RbKO (P4/nmm, no. 129) by PBEsol → electron effective mass m* 0.40 mₑ
Sn2HfTiO6 (Fm-3m, no. 225) by LDA → electron effective mass m* 0.24 mₑ
SnGeSi4O12 (C2), -1.6% biaxial strain in the (001) plane by RPBE → electron effective mass m* 0.81 mₑ
Cs2Zn3N2Te (P6/mmm, no. 191) by LDA → electron effective mass m* 0.22 mₑ
Na3HF2 (C2/m, no. 12), +1.6% axial strain in the [100] direction by PBE → electron effective mass m* 1.02 mₑ
W4SSe7 (P3m1, no. 156) by PBE → electron effective mass m* 0.50 mₑ
ZnSnO2 (P4mm, no. 99) by PBE+D3(BJ) (remark: doubtful) → electron effective mass m* 0.32 mₑ
CuBiO2 (P3m1, no. 156), at 8 GPa by PBE → electron effective mass m* 0.54 mₑ
Sn3GeO8 (P2/m, no. 10) by PBE → electron effective mass m* 0.16 mₑ
MgZn2O3 (R3, no. 146), +0.8% biaxial strain parallel to (0001) by PBEsol → electron effective mass m* 0.22 mₑ
t-zirconium(IV) oxide, [110], [001] shear strain component = +1.12% by GLLB-SC → electron effective mass m* 1.03 mₑ
KNaNiF4 (Fmm2), at 5 GPa by PBE → electron effective mass m* 8.93 mₑ
cubic SrSnO3 (Pm-3m) by PBE → electron effective mass m* 0.18 mₑ
SnSiGeO6 (P1, no. 1) by r²SCAN+rVV10 → electron effective mass m* 0.47 mₑ
Sc5In2N7 (I4/mmm, no. 139) by PBE (remark: doubtful: the gap is so narrow that the bands may be inverted) → electron effective mass m* 0.25 mₑ
B2NP (P-6m2, no. 187), at 1 GPa by GFN1-xTB (tight binding) (remark: doubtful: it relaxed to a cell whose proportions differ from the given one's by over 8%) → electron effective mass m* 1.03 mₑ